Computed values

[DFT-HSE06] Ga4CdP4S (space group R3m): calculated direct gap Eg^dir = 2.36 eV, calculated band gap including spin-orbit coupling = 2.33 eV
[DFT-r2SCAN] (123) In8Ag3Ca3 surface (space group Immm): specific surface energy = 0.8 J m-2
[DFT-r2SCAN] ScPt2In (space group Fm-3m): density = 13.01 g cm⁻³, energy relative to competing phases = 12 meV per atom, cohesive energy (E_coh) = 5.46 eV atom⁻¹, DOS at EF = 0.43 per eV per atom
[DFT-r2SCAN] (10-10) ZnZr2N surface (space group P6_3/mmc): work function φ = 3.4 eV
[DFT-r2SCAN] barium tetragermanate (space group C2): net magnetic moment μ = 0.0 μ_B/atom
[DFT-r2SCAN] Sn2Cs2O3 (space group I2_13): electronic dielectric permittivity εel (r2SCAN meta-GGA) = 4.16
[DFT-r2SCAN] (114) Rh4La3Ge4 surface (space group Immm): specific surface energy = 1.2 J m-2
[DFT-r2SCAN] (10-11) Mo2NbTi2 surface (space group R-3m): specific surface energy = 2.6 J m-2
[DFT-r2SCAN] OsMoTa2 (space group Fm-3m), isolated Cu solute atom: copper heat of solution = 0.37 eV, E_sol(Cu) at the solubility limit = 0.37 eV, V(cell with one Cu solute) − V(pristine cell) = -2.3 Å3, heat of solution at saturation minus that from the element = 0.00 eV
[DFT-r2SCAN] Os2Ge (space group Pnma): heat of formation = 0.3 eV atom⁻¹
[evGW0] Li2SiS3 (space group Cmc21): calculated band gap = 5.4 eV
[diffusion Monte Carlo on cohesion (with LDA's fixed nodes)] SnCa3Se4 (space group R-3m): cohesive energy E_coh from diffusion quantum Monte Carlo = 4.31 eV atom⁻¹
[G0W0 from r²SCAN (with r²SCAN's spin-orbit coupling added)] baddeleyite-type NbON (space group P21/c): calculated spin-orbit-corrected G0W0 minimum direct gap = 2.66 eV, calculated G₀W₀+SOC gap difference Eg(direct) − Eg(fundamental) = 0.17 eV
[DFT-r2SCAN] Al13Mn2 (space group P-1): rms Fermi velocity = 4.15 10⁵ m/s, ħω_p,a = 3.15 eV, plasma energy along the b direction = 3.54 eV, Drude plasma frequency for E ∥ c = 3.06 eV
[r²SCAN+rVV10] Zr4BN2 (space group C2/m): bulk modulus B = 175 GPa
[DFT-r2SCAN] V2GeN (space group P63/mmc), (10-12) surface: specific surface energy = 1.7 J m-2
[r²SCAN+U] (100) triclinic nickel(II) metavanadate surface: specific surface energy = 0.7 J m-2
[r²SCAN+rVV10] (111) Cu2AgGeTe4 surface (space group I-42m): specific surface energy = 0.6 J m-2
[r²SCAN+rVV10] Ag8Hg16In7NbSe32 (space group P1), (001) surface (remark: perhaps lowered by a distortion): specific surface energy = 0.4 J m-2
[DFT-r2SCAN] TaNi6Ga (space group P4/mmm): mean atomic volume = 12 Å3/atom
[DFT-r2SCAN] A15 NiV3: bulk modulus B = 202 GPa
[r²SCAN+rVV10] NaCs2AsBr6 (space group Fm-3m), anion: Br: hydrolysis energy (forming HBr) = 0.70 eV per H₂O
[r²SCAN+rVV10] (001) ZrSeS2 surface (space group P2_1/m): specific surface energy = 0.2 J m-2
[DFT-r2SCAN] AuFe53 (space group R32): heat of formation = 0.1 eV atom⁻¹
[a search for surface states (r²SCAN+rVV10)] Al2Ag2Se3S (space group C2) (remark: may differ on a face or cut of like energy): calculated Eg(surface, semilocal) = 1.81 eV
[r²SCAN+rVV10] ZrLa2Se5 (space group Pnma): shear modulus μ = 35 GPa, Young's modulus = 91 GPa
[DFT-r2SCAN] InGa(BO3)2 (space group R-3): density = 5.29 g cm⁻³, energy relative to competing phases = -2 meV per atom, cohesive energy (E_coh) = 5.78 eV atom⁻¹
[DFT-r2SCAN] CaSmGa (space group P63/mmc): mean atomic volume = 27 Å3/atom
[r²SCAN+rVV10] Cu2ZnSnTe2Se2 (space group C2), (021) surface: specific surface energy = 0.5 J m-2
[DFT-PBEsol] Ti8N5 (space group P-4m2): mean atomic volume = 11 Å3/atom
[DFT-r2SCAN] Zr4PtGa (space group P4/mcc), (112) surface: work function φ = 3.8 eV
[r²SCAN+rVV10] (111) L1₂-ordered AgPt3 surface: work function φ = 5.4 eV